At the r²SCAN+rVV10 level, ferroelectric Pca21-phase ZrO2 with uncompensated V_O (4.69% of O sites) (stress-free, Zr32O61 cell) shows an effective number of nearest neighbors of Zr of 6.4, an average bond length l_av of Zr of 2.142 Å, an effective number of nearest neighbors of O of 3.4 and an average bond length l_av of O of 2.141 Å. At the HSE06-D3(BJ) on r²SCAN+rVV10 geometries level, antiparallel bilayer HfS2 with AbC AcB stacking (at -2% biaxial strain, sites lettered from the bottom, anions in capitals) (remark: not checked against measurements) shows an electrostatic potential step Δφ across the slab (vacuum above minus below) of 38.7 mV. According to HSE06, F on N's site next to a vacancy of Ga in wurtzite GaN [P63mc] (net spin 2 μB at charge +1 and 1 μB at charge 0) (remark: the spin is unsure; such values missed their lab check) has a reorganization energy in charge state +1, from the optimized geometry of charge state 0 of 0.50 eV, a Huang-Rhys parameter for charge state +1, from the relaxed geometry of charge state 0 of 12, an effective phonon energy at charge +1, +1/0 configuration coordinate of 34 meV, a reorganization energy in charge state 0, from the optimized geometry of charge state +1 of 0.57 eV, a Huang-Rhys parameter for charge state 0, from the relaxed geometry of charge state +1 of 13 and an effective phonon energy at charge 0, +1/0 configuration coordinate of 37 meV. At the r²SCAN+rVV10 level, the coincidence interface of Al3Sc(111) with two sheets of graphene (matched at 3:16 surface cells, rotated by 30°, graphene strained by 1.8% and 1.8%) (remark: an idealized interface) shows a closest approach of Al and C atoms across the interface of 3.61 Å and a closest approach of Sc and C atoms across the interface of 3.73 Å. According to PBE0-D3(BJ)//ωB97X-D3(BJ), the gas-phase ion-pair formation e⁻ + GeCl3(OiPr) → GeCl3⁻ + OiPr⁺ (rearranged) + e⁻ (remark: not checked against measurements) has an E_th (thermochemical, 0 K) of 5.42 eV. According to r²SCAN with semicore states, a Ga atom (bonded to 5 O at 1.86 to 1.97 Å) in glassy Ga2O3 (defect-free, quenched sample 3) (remark: such values missed their lab check; a learned potential made the glass) has a nuclear quadrupole coupling constant C_Q of ⁷¹Ga of 18.0 MHz. At the r²SCAN level, K_i in amorphous WO3 (Fermi level at mid-gap) (remark: not checked against measurements; a learned potential made the glass) shows a thermodynamically stable charge state of 1 e. According to r²SCAN on r²SCAN+rVV10 geometries, a freestanding (11-20)-oriented film of wurtzite AlN (P63mc, 10 cation layers thick) (with 3 HF taken up on each face per 27 Å² cell) (remark: not checked against measurements) has a surface formation energy (mean of both faces, relative to the crystal and free HF at 0 K) of -1.96 J/m², an energy with respect to bulk wurtzite (P63mc) and gas-phase HF at 0 K of -326.0 meV per cation and an adsorption energy per HF relative to the bare film (negative if favorable) of -2.499 eV. At the DD-RSH-CAM level, the point defect Rh_Hf in monoclinic hafnium(IV) oxide (remark: a further charge may be stable) shows a lowest thermodynamically stable charge state of -3 e. At the transition-state theory on HSE06-D3(BJ)//r²SCAN+rVV10 level, tricarbonyl(trimethylenemethane)ruthenium adsorbed on a full inhibitor layer of acetic acid (bound by AcOH + OH* → C2H3O2* + H2O; 5.7 per nm²), less one molecule per cell, on OH-covered wurtzite CoO(0001) (5.7 bridging OH/nm²) as a model for the native oxide on Co (1.40 nm² cell, gas at 10 Pa) (remark: not checked against measurements; with estimated vibrations) shows a log10 of the equilibrium fractional coverage by the intact molecule at 250 °C, ignoring reactions of -7.9. According to r²SCAN on r²SCAN+rVV10 geometries, an N atom (in C6H18HfN3; bonded to 2 C and Hf) of the adsorbed product of the step Hf(NMe2)4 → Hf(NMe2)3* + NMe2* on bare Rh(111) (coverage 1.01 per nm²) (remark: the product may have lower forms; the hole is probably overscreened in this small cell) has a Bader charge on core-ionised N, counting the hole's positive charge of -1.20 e and a core-hole-induced increase in the adsorbate's Bader electron count (overestimates CT) of 0.71. At the PBEsol level, Ni2B [I4/mcm] (r2SCAN structure) shows an areal ballistic conductance for transport normal to the (001) plane of 1.10 ×10¹⁵ S/m², an areal ballistic conductance for transport normal to the (100) plane of 0.819 ×10¹⁵ S/m², an areal ballistic conductance for transport normal to the (110) plane of 0.883 ×10¹⁵ S/m², an areal ballistic conductance for transport normal to the (101) plane of 1.04 ×10¹⁵ S/m² and an areal ballistic conductance for transport normal to the (111) plane of 1.02 ×10¹⁵ S/m². According to PBE0-D3(BJ) on r²SCAN+rVV10 geometries, the reaction Si-O + HF → Si-F + H-O of one molecule with one Si-O bond in Si4O5N2 with an amorphous structure (at one 1.64 Å bond picked for a low transition state, with the attacked Si bonded to 3 O and 1 N, and the leaving O to 2 Si at an angle of 125° to the bond) (remark: a learned potential made the glass; the attacked bond doesn't fully break) has a computed E_g(Γ) at the transition state of 6.16 eV and a computed Γ-point electronic gap of the cell in the reaction's final state of 6.20 eV. At the harmonic transition-state theory on r²SCAN+rVV10//rev-vdW-DF2 level, the dissociation of Ta(NH3)I3* into Ta(NH3)I2* and I* on N-terminated ε-TaN(10-11) (remark: the same calculation in rev-vdW-DF2 missed its lab check on barriers; the saddle has no imaginary mode on a rigid slab) shows a log10 of the forward rate constant in s⁻¹ at 200 °C of 11.8, a log10 of the forward rate constant in s⁻¹ at 300 °C of 11.9, a log10 of the forward rate constant in s⁻¹ at 400 °C of 11.9 and a log10 of the reverse rate constant in s⁻¹ at 300 °C, per site at unit coverages of 5.0. According to rev-vdW-DF2, HI adsorbed on the Ru(0001) surface (remark: this method missed its lab check on binding energies; some starts fell apart, so it may be short-lived) has a free energy of adsorption with harmonic vibrational contributions at 200 °C and 10 Pa of 0.27 eV, a free energy of adsorption with harmonic vibrational contributions at 300 °C and 10 Pa of 0.48 eV and a free energy of adsorption with harmonic vibrational contributions at 400 °C and 10 Pa of 0.69 eV. According to r²SCAN+rVV10, polar orthorhombic HfO2 (space group Pca2_1) with 3.12% of the cations replaced by V and 1.56% of the anions replaced by N (stress-free, one quasi-random Hf31VO63N cell, uniform polarization reversal through the tetragonal structure) (remark: this method missed its lab check; the tetragonal structure is distorted; real films switch at far lower fields) has an intrinsic switching field from the maximum slope of the energy path, forward of 20.6 MV/cm and an intrinsic E_c from the steepest slope of the path (backward) of 21.2 MV/cm.